Computed values

At the r2SCAN+rVV10 level, a free film of α (corundum, R-3c) Ga2O3 (Δμ_H2O = -1.0 eV relative to a free H2O molecule at 0 K, bulk and surface energies only) (remark: this method missed its lab check; probably wrong, as the bulk phases come out in the wrong order) shows a thickness above which it is more stable than the β (C2/m) phase (at that phase's density) of 99 nm.